Formula	Symmetry	Case	Method	Net magnetic moment [μB/atom]
Fe3As2O8	P-1	+2% biaxial strain in the (001) plane, other dimensions held	r²SCAN+rVV10	0.92